Relaxed structures from a DFT study of As on Ga's site next to S on As's site in GaAs (F-43m)

They can include metastable forms, forms that only their symmetry keeps from distorting, and reference structures, such as a clean host or a free molecule. Many lattices were held, and may come from another functional. Learned potentials proposed many of the starting structures, and made any amorphous part.

A supercell with the defect (108 As, 107 Ga and 1 S atoms, charge +1), relaxed in r2SCAN:
216
Lattice="0 0 -17.0037 17.0042 0 0 0 -17.0043 0" pbc="T T T"
Ga 2.833 -14.191 -16.984
Ga 14.173 -14.178 -17.001
Ga 2.827 -8.502 -17.001
Ga 5.661 -5.665 -17.001
Ga 2.796 -2.82 -16.99
Ga 0.015 -0.037 -16.988
Ga 5.644 -0.002 -16.983
Ga 11.337 -0.007 -17.001
As 1.325 -4.321 -15.657
As 7.081 -15.588 -15.584
As 12.777 -15.612 -15.583
As 4.25 -12.756 -15.583
As 9.92 -12.765 -15.584
As 15.588 -12.757 -15.586
As 1.416 -9.925 -15.589
As 7.074 -9.917 -15.584
As 12.741 -9.936 -15.59
As 4.227 -7.062 -15.583
As 9.903 -7.095 -15.59
As 15.56 -7.136 -15.614
As 12.704 -4.276 -15.612
As 7.08 -4.249 -15.586
As 15.526 -1.509 -15.648
As 9.913 -1.418 -15.589
As 1.413 -15.623 -15.544
As 4.212 -1.421 -15.542
Ga 8.502 -17.002 -14.169
Ga 0.004 -14.164 -14.165
Ga 11.349 -14.183 -14.168
Ga 5.709 -14.131 -14.168
Ga 2.837 -11.337 -14.169
Ga 8.512 -11.327 -14.171
Ga 14.168 -11.343 -14.172
Ga 5.656 -8.49 -14.168
Ga 11.321 -8.517 -14.18
Ga 16.996 -8.519 -14.178
Ga 2.797 -5.654 -14.157
Ga 8.495 -5.67 -14.171
Ga 14.098 -5.742 -14.246
As 0.006 -2.838 -14.164
Ga 5.674 -2.829 -14.165
Ga 11.319 -2.842 -14.178
Ga 14.186 -0.037 -14.155
Ga 2.92 -16.915 -14.098
As 9.921 -15.587 -12.754
As 15.63 -15.622 -12.757
As 12.765 -12.766 -12.752
As 4.251 -9.917 -12.753
As 9.918 -9.918 -12.75
As 15.585 -9.925 -12.754
As 1.41 -7.097 -12.759
As 7.071 -7.072 -12.752
As 12.732 -7.106 -12.758
As 9.913 -4.253 -12.754
As 15.517 -4.321 -12.845
As 4.213 -4.207 -12.758
As 12.741 -1.423 -12.76
As 4.323 -15.515 -12.714
As 1.421 -12.751 -12.749
As 7.109 -12.729 -12.743
As 7.086 -1.413 -12.749
S 1.758 -1.068 -12.41
Ga 0.013 -5.654 -11.373
Ga 14.185 -2.82 -11.374
Ga 5.703 -16.985 -11.315
Ga 11.332 -17.002 -11.333
Ga 8.518 -14.16 -11.331
Ga 14.189 -14.191 -11.337
Ga 2.855 -14.134 -11.315
Ga 0.001 -11.337 -11.334
Ga 5.679 -11.32 -11.331
Ga 11.346 -11.338 -11.338
Ga 2.837 -8.506 -11.333
Ga 8.5 -8.491 -11.337
Ga 14.173 -8.502 -11.343
Ga 11.337 -5.665 -11.343
Ga 5.645 -5.648 -11.337
Ga 2.918 -2.762 -11.252
Ga 8.502 -2.833 -11.334
Ga 0.07 -16.914 -11.249
As 1.412 -4.207 -9.957
As 15.632 -1.421 -9.958
As 7.11 -15.571 -9.903
As 12.758 -15.591 -9.923
As 15.591 -12.756 -9.92
As 4.268 -12.728 -9.902
As 9.93 -12.748 -9.915
As 1.417 -9.917 -9.919
As 7.09 -9.907 -9.915
As 12.758 -9.916 -9.922
As 4.247 -7.079 -9.923
As 9.922 -7.08 -9.922
As 15.591 -7.062 -9.943
As 7.082 -4.248 -9.92
As 12.777 -4.247 -9.944
As 9.921 -1.417 -9.92
As 1.456 -15.515 -9.847
As 4.323 -1.381 -9.847
Ga 2.855 -16.985 -8.467
Ga 8.518 -17.001 -8.491
Ga 5.679 -14.16 -8.491
Ga 11.346 -14.168 -8.5
Ga 0.002 -14.131 -8.461
Ga 2.839 -11.32 -8.491
Ga 8.507 -11.331 -8.5
Ga 14.171 -11.338 -8.508
Ga 0.002 -8.49 -8.514
Ga 5.67 -8.492 -8.5
Ga 11.336 -8.503 -8.508
Ga 8.502 -5.667 -8.507
Ga 14.173 -5.665 -8.509
Ga 2.833 -5.648 -8.525
Ga 0.005 -2.829 -8.496
Ga 5.708 -2.833 -8.462
Ga 11.349 -2.833 -8.515
Ga 14.191 -0.002 -8.525
As 4.268 -15.571 -7.06
As 9.93 -15.584 -7.08
As 15.59 -15.589 -7.089
As 12.759 -12.753 -7.085
As 1.427 -12.729 -7.062
As 7.092 -12.746 -7.078
As 4.255 -9.907 -7.08
As 9.921 -9.916 -7.086
As 15.59 -9.917 -7.096
As 1.418 -7.072 -7.099
As 7.085 -7.079 -7.085
As 12.754 -7.084 -7.096
As 4.25 -4.248 -7.088
As 9.921 -4.247 -7.096
As 15.588 -4.249 -7.09
As 1.421 -1.413 -7.084
As 7.109 -1.407 -7.061
As 12.766 -1.416 -7.099
Ga 0.001 -17.002 -5.668
Ga 5.679 -17.001 -5.652
Ga 2.839 -14.16 -5.652
Ga 8.508 -14.169 -5.663
Ga 14.171 -14.177 -5.669
Ga -0.001 -11.327 -5.658
Ga 5.67 -11.331 -5.663
Ga 11.336 -11.339 -5.671
Ga 2.833 -8.491 -5.671
Ga 8.499 -8.503 -5.671
Ga 14.166 -8.51 -5.682
Ga -0.002 -5.67 -5.675
Ga 5.663 -5.667 -5.669
Ga 11.328 -5.673 -5.682
Ga 2.836 -2.833 -5.668
Ga 8.512 -2.836 -5.659
Ga 14.169 -2.836 -5.675
Ga 11.346 -0.002 -5.67
As 1.42 -9.918 -4.252
As 12.752 -9.924 -4.256
As 9.914 -7.085 -4.256
As 15.584 -7.095 -4.267
As 1.416 -4.253 -4.257
As 12.742 -4.253 -4.267
As 9.919 -1.414 -4.251
As 15.585 -1.418 -4.257
As 1.416 -15.587 -4.25
As 7.09 -15.584 -4.24
As 12.758 -15.591 -4.248
As 9.921 -12.754 -4.249
As 15.59 -12.765 -4.25
As 4.255 -12.748 -4.24
As 7.084 -9.916 -4.249
As 4.248 -7.08 -4.248
As 7.074 -4.247 -4.249
As 4.25 -1.417 -4.249
Ga 14.145 -5.693 -2.871
Ga 16.996 -2.842 -2.851
Ga 2.837 -17.002 -2.838
Ga 0.002 -14.183 -2.821
Ga 5.67 -14.168 -2.824
Ga 11.336 -14.177 -2.834
Ga 14.165 -11.352 -2.843
Ga 2.832 -11.339 -2.824
Ga 8.499 -11.339 -2.834
Ga 5.662 -8.503 -2.834
Ga 11.325 -8.513 -2.845
Ga 16.994 -8.517 -2.849
Ga 2.827 -5.665 -2.834
Ga 8.488 -5.673 -2.842
Ga 5.655 -2.833 -2.821
Ga 11.323 -2.843 -2.848
Ga 8.5 -0.002 -2.824
Ga 14.173 -0.007 -2.833
As 15.562 -4.276 -1.466
As 4.247 -15.591 -1.412
As 9.922 -15.591 -1.413
As 15.592 -15.612 -1.393
As 1.418 -12.766 -1.405
As 7.085 -12.753 -1.411
As 12.753 -12.764 -1.417
As 4.248 -9.916 -1.412
As 9.914 -9.924 -1.418
As 15.584 -9.936 -1.429
As 1.412 -7.105 -1.438
As 7.074 -7.084 -1.417
As 12.741 -7.097 -1.43
As 9.903 -4.253 -1.428
As 4.226 -4.247 -1.393
As 1.41 -1.423 -1.429
As 7.071 -1.416 -1.404
As 12.736 -1.421 -1.434
Ga 16.929 -5.742 -0.072
Ga 14.103 -2.908 -0.068
Ga 8.501 -14.177 0.001
Ga 11.328 -11.352 -0.005
Ga -0.002 -11.343 -0.002
Ga 5.662 -11.338 0.001
Ga 8.488 -8.51 -0.005
Ga 14.143 -8.541 -0.027
Ga 11.299 -5.694 -0.026
Ga 8.495 -2.836 -0.002
